formula  case  theory  shortest bond from adsorbate N to surface Mo [Å]
NEt3 adsorbed on bare Mo(110)  coverage 0.89 per nm², intact  rev-vdW-DF2  2.51